First-principles data

amorphous InGaZnO4 quenched at 270 K/ps, O atom (bonded to 2 In and 1 Ga; 3.20 Å from the defect) at an O vacancy holding one H (charge +1; as H on metal; the missing O was bonded to 2 In, 1 Ga and 1 Zn; nearest metals In at 2.0 Å, Zn at 2.2 Å, In at 2.8 Å, Ga at 3.3 Å and Ga at 3.5 Å) by DFT-r2SCAN (remark: not checked against measurements; a learned potential made the glass; includes a lasting rearrangement of the glass; without the cell's charged background, about 0.2 eV higher per unit of positive charge; with the core hole its sign may differ) → O 1s binding energy shift in the initial-state approximation, relative to the O mean in the pristine film 0.07 eV, O 1s binding energy shift in the initial-state approximation, relative to the same atom without the defect 0.25 eV
amorphous In-Ga-Zn oxide (In:Ga:Zn = 4:2:3), O atom (bonded to 2 Ga and 1 Zn; 3.10 Å from the defect) at interstitial H (charge -1; as H on metal; nearest metals Zn at 1.7 Å, In at 2.0 Å, Zn at 2.4 Å, Ga at 3.2 Å and In at 3.2 Å) by DFT-r2SCAN (remark: not checked against measurements; a learned potential made the glass; usually not the lowest form at this charge; without the cell's charged background, about 0.2 eV higher per unit of positive charge; with the core hole its sign may differ) → O 1s binding energy shift in the initial-state approximation, relative to the O mean in the pristine film -0.04 eV, O 1s binding energy shift in the initial-state approximation, relative to the same atom without the defect -0.22 eV
amorphous indium gallium zinc oxide with an atomic ratio of In:Ga:Zn = 5:1:3, O atom (bonded to 3 In; to 3 In and 1 Zn without the defect; 1.67 Å from the defect) at interstitial H (charge +1; as a hydroxyl; nearest metals Zn at 2.2 Å, Ga at 2.4 Å, In at 2.5 Å, In at 2.8 Å and In at 2.9 Å) by DFT-r2SCAN (remark: not checked against measurements; a learned potential made the glass; without the cell's charged background, about 0.2 eV higher per unit of positive charge; with the core hole its sign may differ) → O 1s binding energy shift in the initial-state approximation, relative to the O mean in the pristine film -0.16 eV, O 1s binding energy shift in the initial-state approximation, relative to the same atom without the defect -0.01 eV
amorphous In-Ga-Zn oxide (In:Ga:Zn = 2:1:1), O atom (bonded to 1 In and 2 Ga; 3.26 Å from the defect) at interstitial H (charge -1; as H on metal; nearest metals Ga at 1.6 Å, In at 2.1 Å, Ga at 2.9 Å, Ga at 3.3 Å and Ga at 3.7 Å) by DFT-r2SCAN (remark: not checked against measurements; a learned potential made the glass; usually not the lowest form at this charge; includes a lasting rearrangement of the glass; without the cell's charged background, about 0.2 eV higher per unit of positive charge; with the core hole its sign may differ) → O 1s binding energy shift in the initial-state approximation, relative to the O mean in the pristine film 0.21 eV, O 1s binding energy shift in the initial-state approximation, relative to the same atom without the defect 0.02 eV